{"compound": "Ag2MgSnS4", "space_group": "P-42m", "method": "r²SCAN", "single-axis rms displacement u_rms (Ag, 0 K) [angstrom]": 0.058, "single-axis rms displacement u_rms (Mg, 0 K) [angstrom]": 0.062, "single-axis rms displacement u_rms (Sn, 0 K) [angstrom]": 0.040, "single-axis rms displacement u_rms (S, 0 K) [angstrom]": 0.056}